With BLYP, we obtain for CuAlHfTiO6 (R3) a CuAlTi2O6–CuAlHf2O6 mixing energy (R3 endmembers as reference) of 12.31 meV/atom.